First-principles data

According to r²SCAN-D4//ωB97X-D3(BJ), the gas-phase ligand exchange Co(tmeda)Cl2 + AlI3 → Co(tmeda)ClI + AlClI2 (tmeda: tetramethylethylenediamine) (remark: not checked against measurements) has a ΔH_rxn at 298 K of -26.5 kJ mol⁻¹.